Simulation summary

| Compound | Symmetry | Case | Method | Remark | Result |
|---|---|---|---|---|---|
| TaW3SSe7 | Cm | - | GFN1-xTB (tight binding) | doubtful: a reported test of magnetic order or of stability may not show what is said of it | electronic DOS in a window of about ±0.4 eV centered on the Fermi energy 0.340 states/eV per atom |
| monoclinic VSCl | C2/m | free-standing 2D crystal, 2 ML | HSE06+D3(BJ) | doubtful: the cells may be in different spin or electronic states, so their differences needn't come from the stated change | theoretical E<sub>g</sub> 1.54 eV |